Calculated properties

Task: estimate the r²SCAN result for missing O atom with N added, near the boundary of amorphous HfO₂ on amorphous InGa₃Zn₂O₈ (at a depth of 2.5 Å in amorphous InGa₃Zn₂O₈ from interface 1) (remark: one site in one model; shallow levels aren't counted; includes a wider rearrangement of the stack; its depth differs with its charge).
Answer: stable charge state at the VBM of amorphous InGa₃Zn₂O₈ 4 e and equilibrium defect charge in the n-type limit, EF = EC of amorphous InGa₃Zn₂O₈ -1 e